First-principles data

Crystal  Space group  Functional  Result
thallium cerium actinium telluride (Tl3CeAc2Te6)  C2/m  r2SCAN+rVV10  formation energy -1.3 eV/atom
Ho-Mn compound HoMn2  Fd-3m  r²SCAN  interband ε2 (0.5 eV) 41; interband ε2 (0.75 eV) 39; interband ε2 (1 eV) 35; interband ε2 (1.25 eV) 33; interband ε2 (1.5 eV) 31; interband ε2 (2 eV) 15
SrCaTi2Ge2O10  P21  r²SCAN  field gradient Vzz (Sr) 11.2 ×10²¹ V/m²; field gradient's asymmetry (Sr) 0.16; quadrupole coupling size (Sr) 82.8 MHz; highest NQR line (Sr) 13.8 MHz; field gradient Vzz (Ca) 4.25 ×10²¹ V/m²; field gradient's asymmetry (Ca) 0.12
Sr-Rh-Ga compound SrRh2Ga3  P6/mmm  r²SCAN  plasma frequency 4.45 eV; rms Fermi velocity 5.23 ×10⁵ m/s; resistivity times mean free path 14.2 ×10⁻¹⁶ Ω m²; lowest plasma frequency 3.61 eV; highest plasma frequency 5.78 eV; resistivity times mean free path along best axis 9.01 ×10⁻¹⁶ Ω m²
Zn-In compound Zn3In  Cmcm  r²SCAN  absorption of a small sphere in water (400 to 700 nm) 4.0 μm²/μm³; absorption of a small sphere in water (700 to 1350 nm) 1.9 μm²/μm³
Y-In-Al compound Y2In3Al3  Pmmm  r²SCAN  states at the Fermi level 0.38 per eV per atom
AgH2As3O9  P-1  r²SCAN  mean Bader basin volume (Ag) 20.0 Å³; mean Bader basin volume (H) 1.5 Å³; mean Bader basin volume (As) 7.1 Å³; mean Bader basin volume (O) 14.9 Å³
BaLa2IrO6(O2)  P2/m  r²SCAN  mean spins with what they induce (Ir) 2.78 μB
Ag(BF4)2  C2/m  r2SCAN+rVV10  gap slope with pressure -24.4 meV/GPa; theoretical gap slope with log volume 0.62 eV; theoretical least direct gap slope with log volume -0.04 eV; log moment slope with log volume 0.00; hydrostatic bulk modulus 25.4 GPa
lithium osmium oxide (Li5OsO6)  C2/m  r²SCAN  shear modulus 68.9 GPa; Young's modulus 166 GPa; Poisson ratio 0.21; density 5.21 g/cm³; hydrostatic bulk modulus 94.2 GPa; universal anisotropy index 0.38
Sr3Pd3Ga8  C2/m  r²SCAN  interband ε2 (3 eV) 11; interband ε2 (5 eV) 6.1
NaAgP2O6  C2/c  r²SCAN  electrons per atom (filled shells, Ag 4d) 9.9; band centre from the valence band top (filled shells, Ag 4d) -1.10 eV; electrons per atom (filled shells, P 3p) 1.1; band centre from the valence band top (filled shells, P 3p) -6.47 eV; electrons per atom (filled shells, O 2p) 5.0; band centre from the valence band top (filled shells, O 2p) -4.05 eV
As2TeSe2  R3m  r2SCAN+rVV10 shifted to the HSE06 gap  refractive index at 589 nm (across c) 5.84; refractive index at 589 nm (along c) 7.25
Ca(N2H4)2(BH4)2  C2/m  r2SCAN+rVV10  mean Bader basin volume (Ca) 12.6 Å³; mean Bader basin volume (B) 3.9 Å³; mean Bader basin volume (N) 13.4 Å³; mean Bader basin volume (H) 6.6 Å³
barium strontium aluminum germanide (Ba4SrAl5Ge)  P-6m2  r²SCAN  formation energy -0.4 eV/atom
Ca-Ir-Al compound CaIr2Al2  P4/mbm  r²SCAN  quadrupole coupling size (Al) 4.20 MHz; highest NQR line (Al) 1.23 MHz
C20H18F8I2N4O2  P-1  r2SCAN+rVV10 shifted to the HSE06 gap  refractive index at long wavelengths 1.72; electronic permittivity 2.97; refractive index at 589 nm 1.76; birefringence at long wavelengths 0.342; birefringence at 589 nm 0.387; Abbe number 27
Ni3SiB  C2/m  r²SCAN  elastic constant (C46) 28.7 GPa
Ca-Au-Bi compound CaAu2Bi  Amm2  r²SCAN  interband ε2 (0.5 eV) 75; interband ε2 (0.75 eV) 56; interband ε2 (1 eV) 31; interband ε2 (1.25 eV) 20; interband ε2 (1.5 eV) 18; interband ε2 (2 eV) 25
yttrium chromium bromide (YCrBr6)  C2  r2SCAN+U+rVV10 shifted to the HSE06 gap  refractive index at long wavelengths 1.99; electronic permittivity 3.97; refractive index at 589 nm 2.08; birefringence at long wavelengths 0.044; birefringence at 589 nm 0.053; Abbe number 14
Ca-Mg-Pd-Ga compound Ca2MgPd4Ga3  P-4m2  r²SCAN  volume 19 Å³/atom
CsUTaS6  P312  r2SCAN+rVV10  theoretical least direct gap with spin-orbit coupling 1.01 eV
iridium palladium boride (IrPd3B2)  Pm  r²SCAN  mean Bader basin volume (Ir) 17.5 Å³; mean Bader basin volume (Pd) 15.3 Å³; mean Bader basin volume (B) 6.2 Å³
copper titanium selenide (Cu3TiSe4)  P-43m  r²SCAN  states at the Fermi level 1.10 per eV per atom